Q: What does LAK give for Nb2TaHf9O3 (space group P-3m1) (remark: doubtful: it includes the strain energy of another functional's geometry)?
A: The energy relative to the composition-weighted average of Hf3NbO and Hf3TaO in their Pm-3m forms is -0.754 meV/atom.